| compound | system | functional | remark | result |
|---|---|---|---|---|
| HCOOH(ads) → HCOO(ads) + H(ads) on Me-amd-precovered (2.5 nm⁻²) Rh(111) | 1.57 nm² cell, Me-amd: N,N'-dimethylacetamidinate | harmonic transition-state theory on RPBE//rev-vdW-DF2 | - | base-10 logarithm of the forward reaction rate constant in s⁻¹ at 200 °C 5.4; base-10 logarithm of the forward reaction rate constant in s⁻¹ at 300 °C 6.6; base-10 logarithm of the forward reaction rate constant in s⁻¹ at 400 °C 7.4; log10 k$_{b}$ (s⁻¹ per site, unit coverages) at 300 °C 7.1 |
| surface step chd* → cyclo[CH$_{2}$CHCHCHCHCH]* + H* on the Mo(110) surface carrying 10.7 preadsorbed CO per nm² | 1.12 nm² cell, chd: 1,3-cyclohexadiene | harmonic transition-state theory on RPBE//rev-vdW-DF2 | may be too fast, as any rise to the separated fragments isn't counted | base-10 logarithm of the forward reaction rate constant in s⁻¹ at 200 °C -25.9; base-10 logarithm of the forward reaction rate constant in s⁻¹ at 300 °C -19.7; base-10 logarithm of the forward reaction rate constant in s⁻¹ at 400 °C -15.3 |
| reaction H2* → 2 H* on Al-terminated θ-CuAl2(001) precovered with 21.9 H per nm² | simulation cell of 1.46 nm² in the surface plane | harmonic transition-state theory on optB88-vdW//rev-vdW-DF2 | the same calculation in rev-vdW-DF2 missed its lab check on clean surfaces' barriers; a stray imaginary mode, so a lower structure may lie near; the surface itself rearranges; the layer rearranges into a higher form than its reference, and a lower one may exist | base-10 logarithm of the forward reaction rate constant in s⁻¹ at 200 °C -6.4; base-10 logarithm of the forward reaction rate constant in s⁻¹ at 300 °C -3.8; base-10 logarithm of the forward reaction rate constant in s⁻¹ at 400 °C -1.9 |
| the reaction SiIN(CH3)2* → N(CH3)2* + SiI* on Si/Ti-terminated Ti5Si3(0001) | - | harmonic transition-state theory on r2SCAN+rVV10//rev-vdW-DF2 | the same calculation in rev-vdW-DF2 missed its lab check on barriers; run without spin, with rev-vdW-DF2's change with spin added; the program warned about an electronic state | base-10 logarithm of the forward reaction rate constant in s⁻¹ at 200 °C 0.6; base-10 logarithm of the forward reaction rate constant in s⁻¹ at 300 °C 2.9; base-10 logarithm of the forward reaction rate constant in s⁻¹ at 400 °C 4.6; log10 k$_{b}$ (s⁻¹ per site, unit coverages) at 300 °C 3.3 |
| reaction HfHCpCl* → HfCpCl* + H* on Hf/N-terminated HfN(100) | - | harmonic transition-state theory on optB88-vdW//rev-vdW-DF2 | the same calculation in rev-vdW-DF2 missed its lab check on barriers | base-10 logarithm of the forward reaction rate constant in s⁻¹ at 200 °C 3.3; base-10 logarithm of the forward reaction rate constant in s⁻¹ at 300 °C 5.1; base-10 logarithm of the forward reaction rate constant in s⁻¹ at 400 °C 6.3; log10 k$_{b}$ (s⁻¹ per site, unit coverages) at 300 °C 9.5 |
| reaction Ni(dmap)2* → Ni(CH3N(CH3)CH2C(CH3)O)(dmap)* + H* on Ni/Si-terminated NiSi(111) precovered with 5.2 Cl per nm² | 1.54 nm² cell, dmap: 1-dimethylamino-2-propoxide | harmonic transition-state theory on r2SCAN+rVV10//rev-vdW-DF2 | the same calculation in rev-vdW-DF2 missed its lab check on clean surfaces' barriers; the layer rearranges into a higher form than its reference, and a lower one may exist; the search may have missed a lower arrangement of the layer; may be too fast, as any rise to the separated fragments isn't counted | base-10 logarithm of the forward reaction rate constant in s⁻¹ at 200 °C -2.1; base-10 logarithm of the forward reaction rate constant in s⁻¹ at 300 °C 0.6; base-10 logarithm of the forward reaction rate constant in s⁻¹ at 400 °C 2.6; base-10 logarithm of the reaction probability per incident gas molecule at 300 °C, if not blocked by the layer 0.0 |
| SiI$_{3}$(ads) → SiI$_{2}$(ads) + I(ads) on CoSi$_{2}$(110) with mixed Co/Si termination | - | harmonic transition-state theory on rev-vdW-DF2 | this method missed its lab check on barriers; no saddle, as the path falls straight to the products | base-10 logarithm of the forward reaction rate constant in s⁻¹ at 200 °C 11.5; base-10 logarithm of the forward reaction rate constant in s⁻¹ at 300 °C 11.6; base-10 logarithm of the forward reaction rate constant in s⁻¹ at 400 °C 11.7 |
| AlH(CH$_{3}$)I* → AlH(CH$_{3}$)* + I* on η2-CuAl(001) (Al/Cu-terminated, axis convention b < c < a) | - | harmonic transition-state theory on rev-vdW-DF2 | this method missed its lab check on barriers | base-10 logarithm of the forward reaction rate constant in s⁻¹ at 200 °C 10.6; base-10 logarithm of the forward reaction rate constant in s⁻¹ at 300 °C 11.0; base-10 logarithm of the forward reaction rate constant in s⁻¹ at 400 °C 11.3; log10 k$_{b}$ (s⁻¹ per site, unit coverages) at 300 °C 9.7; log10 of the reaction probability per incident gas molecule at 300 °C 0.0 |
| conversion of surface-bound cyclo[C(CH$_{3}$)(SiH$_{2}$)CHCHCHCH] to surface-bound cyclo[C(CH$_{3}$)(SiH)CHCHCHCH] and one hydrogen adatom on the scandium/silicon-terminated (010) face of ScSi (cell edges c < a < b) | - | harmonic transition-state theory on RPBE//rev-vdW-DF2 | - | base-10 logarithm of the forward reaction rate constant in s⁻¹ at 200 °C 7.5; base-10 logarithm of the forward reaction rate constant in s⁻¹ at 300 °C 8.6; base-10 logarithm of the forward reaction rate constant in s⁻¹ at 400 °C 9.3; log10 k$_{b}$ (s⁻¹ per site, unit coverages) at 300 °C 7.3 |
| reaction Ni(tmeda)Cl2* → Ni(tmeda)Cl* + Cl* on Al/Ni-terminated NiAl(110) precovered with 3.0 CH3CH(CH2)CH3 per nm² | 1.64 nm² cell, tmeda: tetramethylethylenediamine | harmonic transition-state theory on rev-vdW-DF2 | this method missed its lab check on clean surfaces' barriers; the barrier may be far too high, as the path may not begin at the reactant's lowest pose; may be too fast, as any rise to the separated fragments isn't counted | base-10 logarithm of the forward reaction rate constant in s⁻¹ at 200 °C 7.7; base-10 logarithm of the forward reaction rate constant in s⁻¹ at 300 °C 8.5; base-10 logarithm of the forward reaction rate constant in s⁻¹ at 400 °C 9.1 |
| SiH$_{3}$N(CH$_{3}$)$_{2}$(a) → SiH$_{2}$N(CH$_{3}$)$_{2}$(a) + H(a) on Si-terminated C54-TiSi$_{2}$(111) with 8.8 atoms/nm² of predeposited Si | simulation cell of 1.36 nm² in the surface plane | harmonic transition-state theory on RPBE//rev-vdW-DF2 | the reactant is unbound in this method, so this means little | base-10 logarithm of the forward reaction rate constant in s⁻¹ at 200 °C 5.3; base-10 logarithm of the forward reaction rate constant in s⁻¹ at 300 °C 6.4; base-10 logarithm of the forward reaction rate constant in s⁻¹ at 400 °C 7.2 |
| elementary step CH$_{3}$N(CH)CH$_{3}$* → N(CH$_{3}$)$_{2}$* + CH* on the Al-terminated D0₂₃-ZrAl$_{3}$(110) slab | - | harmonic transition-state theory on rev-vdW-DF2 | this method missed its lab check on barriers | base-10 logarithm of the forward reaction rate constant in s⁻¹ at 200 °C 6.4; base-10 logarithm of the forward reaction rate constant in s⁻¹ at 300 °C 7.7; base-10 logarithm of the forward reaction rate constant in s⁻¹ at 400 °C 8.6; log10 k$_{b}$ (s⁻¹ per site, unit coverages) at 300 °C -5.3 |
| CH$_{3}$OH(ads) → CH$_{3}$O(ads) + H(ads) on Me-amd-precovered (2.4 nm⁻²) Ru(10-15) | 1.69 nm² cell, Me-amd: N,N'-dimethylacetamidinate | harmonic transition-state theory on r2SCAN+rVV10//rev-vdW-DF2 | the same calculation in rev-vdW-DF2 missed its lab check on clean surfaces' barriers | base-10 logarithm of the forward reaction rate constant in s⁻¹ at 200 °C 8.0; base-10 logarithm of the forward reaction rate constant in s⁻¹ at 300 °C 8.8; base-10 logarithm of the forward reaction rate constant in s⁻¹ at 400 °C 9.5; log10 k$_{b}$ (s⁻¹ per site, unit coverages) at 300 °C 1.8 |
| fluorine transfer to the surface (NbF$_{5}$* → NbF$_{4}$* + F*) on Si-terminated NbSi$_{2}$(10-12) with an initial Si adatom density of 13.7 nm⁻² | simulation cell of 1.53 nm² in the surface plane | harmonic transition-state theory on r2SCAN+rVV10//rev-vdW-DF2 | the same calculation in rev-vdW-DF2 missed its lab check on clean surfaces' barriers; a ligand has nearly left the adsorbed molecule; the layer has a lower arrangement that the search missed; may be too fast, as any rise to the separated fragments isn't counted | base-10 logarithm of the forward reaction rate constant in s⁻¹ at 200 °C 12.1; base-10 logarithm of the forward reaction rate constant in s⁻¹ at 300 °C 12.2; base-10 logarithm of the forward reaction rate constant in s⁻¹ at 400 °C 12.2 |
| the reaction Ir(hfac)(CO)2* → Ir(CO)2* + hfac* on Ir(211) precovered with 7.7 NH per nm² | 1.82 nm² cell, hfac: hexafluoroacetylacetonate | harmonic transition-state theory on optB88-vdW//rev-vdW-DF2 | the same calculation in rev-vdW-DF2 missed its lab check on clean surfaces' barriers; an adsorbed state may be short-lived; it may split as it lands; the barrier may be far too high, as the path may not begin at the reactant's lowest pose; DFT didn't follow the whole path; may be too fast, as any rise to the separated fragments isn't counted | base-10 logarithm of the forward reaction rate constant in s⁻¹ at 200 °C 7.8; base-10 logarithm of the forward reaction rate constant in s⁻¹ at 300 °C 8.9; base-10 logarithm of the forward reaction rate constant in s⁻¹ at 400 °C 9.6 |
| reaction Al(CH3)2Cl* → Al(CH3)2* + Cl* on Al-terminated RuAl(100) precovered with 2.5 Me-amd per nm² | 1.61 nm² cell, Me-amd: N,N'-dimethylacetamidinate | harmonic transition-state theory on optB88-vdW//rev-vdW-DF2 | the same calculation in rev-vdW-DF2 missed its lab check on clean surfaces' barriers; the saddle has no imaginary mode on a rigid slab; the layer rearranges into a higher form than its reference, and a lower one may exist; may be too fast, as any rise to the separated fragments isn't counted | base-10 logarithm of the forward reaction rate constant in s⁻¹ at 200 °C 9.5; base-10 logarithm of the forward reaction rate constant in s⁻¹ at 300 °C 10.1; base-10 logarithm of the forward reaction rate constant in s⁻¹ at 400 °C 10.5 |
| the reaction C2H4* → 2 CH2* on Al-terminated Ni2Al3(10-11) | - | harmonic transition-state theory on optB88-vdW//rev-vdW-DF2 | the same calculation in rev-vdW-DF2 missed its lab check on barriers | base-10 logarithm of the forward reaction rate constant in s⁻¹ at 200 °C -4.1; base-10 logarithm of the forward reaction rate constant in s⁻¹ at 300 °C -1.0; base-10 logarithm of the forward reaction rate constant in s⁻¹ at 400 °C 1.1; log10 k$_{b}$ (s⁻¹ per site, unit coverages) at 300 °C -4.1; log10 of the reaction probability per incident gas molecule at 300 °C -3.0 |
| the reaction TaBr5* + H* → TaBr4* + HBr* on Al-terminated Al3Ta(110) precovered with 17.2 H per nm² | 1.4 nm² cell | harmonic transition-state theory on r2SCAN+rVV10//rev-vdW-DF2 | the same calculation in rev-vdW-DF2 missed its lab check on clean surfaces' barriers; the surface itself rearranges; the layer rearranges into a higher form than its reference, and a lower one may exist; it may split as it lands; the barrier may be too high, as the path starts above the reactants' lowest state; close to its periodic image, so may depend on the cell's size; the search may have missed a lower arrangement of the layer; may include a further rebuilding of the surface; the path's real top is probably higher; only an estimate, as no saddle converged; may be too fast, as any rise to the separated fragments isn't counted | 200 °C forward rate constant per site at unit coverages, log10(k/s⁻¹) -24.1; 300 °C forward rate constant per site at unit coverages, log10(k/s⁻¹) -17.5; 400 °C forward rate constant per site at unit coverages, log10(k/s⁻¹) -12.9 |
| the reaction RuO4* → RuO3* + O* on Ru/Si-terminated CsCl-type RuSi(110) precovered with 16.5 Ru per nm² | 0.97 nm² cell | harmonic transition-state theory on r2SCAN+rVV10//rev-vdW-DF2 | the same calculation in rev-vdW-DF2 missed its lab check on clean surfaces' barriers; the surface itself rearranges; may include the slab's own magnetism; it may split as it lands; the program warned about an electronic state; may be too fast, as any rise to the separated fragments isn't counted | base-10 logarithm of the forward reaction rate constant in s⁻¹ at 200 °C 10.9; base-10 logarithm of the forward reaction rate constant in s⁻¹ at 300 °C 11.2; base-10 logarithm of the forward reaction rate constant in s⁻¹ at 400 °C 11.4 |
| TaH$_{3}$(ads) → TaH$_{2}$(ads) + H(ads) on ε-TaN(10-11) (N termination) | - | harmonic transition-state theory on optB88-vdW//rev-vdW-DF2 | the same calculation in rev-vdW-DF2 missed its lab check on barriers | base-10 logarithm of the forward reaction rate constant in s⁻¹ at 200 °C 6.7; base-10 logarithm of the forward reaction rate constant in s⁻¹ at 300 °C 7.7; base-10 logarithm of the forward reaction rate constant in s⁻¹ at 400 °C 8.5; log10 k$_{b}$ (s⁻¹ per site, unit coverages) at 300 °C 6.0 |
| SiH$_{3}$(ads) → SiH$_{2}$(ads) + H(ads) on the Pt(111) surface | - | harmonic transition-state theory on optB88-vdW//rev-vdW-DF2 | the same calculation in rev-vdW-DF2 missed its lab check on barriers; the saddle is mainly another motion than the bond's breaking | base-10 logarithm of the forward reaction rate constant in s⁻¹ at 200 °C 11.8; base-10 logarithm of the forward reaction rate constant in s⁻¹ at 300 °C 11.9; base-10 logarithm of the forward reaction rate constant in s⁻¹ at 400 °C 11.9; log10 k$_{b}$ (s⁻¹ per site, unit coverages) at 300 °C 4.4 |
| reaction Si$_{2}$H$_{6}$* → 2 SiH$_{3}$* on Si-terminated TaSi$_{2}$(10-12) precovered with 7.9 CH$_{3}$O per nm² | simulation cell of 1.53 nm² in the surface plane | harmonic transition-state theory on rev-vdW-DF2 | this method missed its lab check on clean surfaces' barriers; the surface itself rearranges; the layer rearranges into a lower form than its reference; an adsorbed state may be short-lived; it may split as it lands; the layer has a lower arrangement that the search missed; counts from the reactant's rearranged layer; the top may be too high, as its layer is in a higher form than the reactant's; the search may have missed a lower arrangement of the layer; may include a further rebuilding of the surface | base-10 logarithm of the forward reaction rate constant in s⁻¹ at 200 °C -10.4; base-10 logarithm of the forward reaction rate constant in s⁻¹ at 300 °C -6.9; base-10 logarithm of the forward reaction rate constant in s⁻¹ at 400 °C -4.5 |
| the reaction SiH3Cl* → SiH2Cl* + H* on Si-terminated Mo3Si(110) precovered with 3.7 PF3 per nm² | 1.35 nm² cell | harmonic transition-state theory on rev-vdW-DF2 | this method missed its lab check on clean surfaces' barriers; the layer rearranges into a higher form than its reference, and a lower one may exist | base-10 logarithm of the forward reaction rate constant in s⁻¹ at 200 °C 11.1; base-10 logarithm of the forward reaction rate constant in s⁻¹ at 300 °C 11.5; base-10 logarithm of the forward reaction rate constant in s⁻¹ at 400 °C 11.8; log10 k$_{b}$ (s⁻¹ per site, unit coverages) at 300 °C 9.6; base-10 logarithm of the reaction probability per incident gas molecule at 300 °C, if not blocked by the layer 0.0 |
| H abstraction from CH$_{3}$OH* by Me-amd* yielding CH$_{3}$O* and HMe-amd* on the (0001) surface of cobalt | HMe-amd: N,N'-dimethylacetamidine, Me-amd: N,N'-dimethylacetamidinate | harmonic transition-state theory on r2SCAN+rVV10//rev-vdW-DF2 | the same calculation in rev-vdW-DF2 missed its lab check on barriers | 200 °C forward rate constant per site at unit coverages, log10(k/s⁻¹) 10.8; 300 °C forward rate constant per site at unit coverages, log10(k/s⁻¹) 10.9; 400 °C forward rate constant per site at unit coverages, log10(k/s⁻¹) 11.0; log10 k$_{b}$ (s⁻¹ per site, unit coverages) at 300 °C 8.3 |
| CH$_{3}$Br(ads) → CH$_{3}$(ads) + Br(ads) on the W(110) surface | - | harmonic transition-state theory on r2SCAN+rVV10//rev-vdW-DF2 | the same calculation in rev-vdW-DF2 missed its lab check on barriers | base-10 logarithm of the forward reaction rate constant in s⁻¹ at 200 °C 10.6; base-10 logarithm of the forward reaction rate constant in s⁻¹ at 300 °C 11.1; base-10 logarithm of the forward reaction rate constant in s⁻¹ at 400 °C 11.5; log10 k$_{b}$ (s⁻¹ per site, unit coverages) at 300 °C -11.8; log10 of the reaction probability per incident gas molecule at 300 °C 0.0 |
| surface reaction CH$_{3}$CN(ads) → CH$_{2}$CN(ads) + H(ads) on CoAl(110) (Al/Co termination, Al precoverage 14.3 nm⁻²) | simulation cell of 0.91 nm² in the surface plane | harmonic transition-state theory on rev-vdW-DF2 | this method missed its lab check on clean surfaces' barriers | base-10 logarithm of the forward reaction rate constant in s⁻¹ at 200 °C 4.0; base-10 logarithm of the forward reaction rate constant in s⁻¹ at 300 °C 5.5; base-10 logarithm of the forward reaction rate constant in s⁻¹ at 400 °C 6.6; log10 k$_{b}$ (s⁻¹ per site, unit coverages) at 300 °C 1.2; log10 of the reaction probability per incident gas molecule at 300 °C -0.2 |